Task: estimate the GFN1-xTB (tight binding) result for zinc-blende germanium carbide (+3.6% uniaxial strain parallel to [111]).
Answer: volume 12.7 Å³ per atom